Simulation summary

formula & space group & case & functional & remark & min. Cu-Cu distance at max. stress (neighbors defined at zero strain) [Å] & d$_{max}$(Cu–Cu) at peak stress over the neighbour pairs of the undeformed lattice [Å] \\
\hline
Cu (copper) & Fm$\bar{3}$m & fully relaxed (111)[$\bar{1}$$\bar{1}$2] shear deformation & DFT (r2SCAN) & past the first instability in r2SCAN & 2.37 & 2.84 \\